Calculated properties

yellow-phase RbSnI3 in Pnma by r2SCAN+rVV10 → theoretical E_g 2.20 eV
Fe6Ga in R-3m, neutral Fe vacancy, Fe-rich by DFT (r2SCAN) → ΔE_f 1.28 eV
monoclinic lanthanum nickel oxide La₂Ni₂O₅ in C2/c by hybrid DFT (HSE06) → cell volume per atom 12.7 Å³ per atom
NaScSi₂O₆ pyroxene, (111̄) facet by DFT (r2SCAN) → γ_surf 1.01 J m-2
tetragonal bismuth zirconium oxide BiZr₂O₂ in I4/mmm, (100) facet by the study of a molecule's splitting in DFT (r2SCAN, on a path from the gas that only a learned potential relaxed) (remark: on (100)) → r2SCAN activation energy for H₂ dissociation from the gas phase 0 eV
CsCo3O6 in C2/m by DFT (r2SCAN) → particle elongation (Gibbs–Wulff construction) 1.04, particle flatness (Wulff model) 2.26, fractional area of the dominant set of symmetry-equivalent faces on the Wulff polyhedron 48 %, area-averaged γ of the equilibrium crystal shape (ECS) 0.618 J m-2, E_form (5 nm NP) -1.294 eV per atom
La2ZnO4 in Pnma by DD-r2SCANH with spin-orbit coupling → theoretical E_g 5.35 eV
orthorhombic Ti₄TcMn intermetallic in Pmmn by DFT (r2SCAN) → ρ_calc 6.01 g cm⁻³, formation energy with respect to competing phases 22 meV/atom, E_coh 4.94 eV per atom, DOS(E_F) 0.86 per eV per atom
monoclinic sodium zirconium telluride Na₂ZrTe₃ in C2/m by hybrid DFT (HSE06) → theoretical E_g^dir 1.55 eV, theoretical band gap with SOC 1.06 eV
rhombohedral yttrium iridium oxide Y₃IrO₆ in R3̄ by a search for hops corrected in HSE06 (with a learned potential, which alone relaxed some or all structures) (remark: here with no correction for the supercell's size) → HSE06-calculated migration energy E_m of Cu_i along the easiest route 1.943 eV
hexagonal La₆CoIn₂ intermetallic in P6̄2m by DFT (r2SCAN) → ρ_calc 6.73 g cm⁻³
trigonal Al2 B2 Na2 O7 in P3̄1c by hybrid DFT (HSE06) → theoretical E_g^dir 6.14 eV
chalcopyrite MgSnSb₂ by hybrid DFT (HSE06) → net magnetization 0.00 μB/atom
cubic calcium lead oxide Ca₆PbO₈ in Fm3̄m by hybrid DFT (HSE06) → theoretical E_g^dir 3.45 eV
monoclinic copper zinc indium sulfide Cu₂ZnIn₂S₅ in Cm by hybrid DFT (HSE06) → theoretical E_g 1.16 eV
orthorhombic La1 O1 P1 in Cmcm by DFT (r2SCAN) → E_form -2.54 eV per atom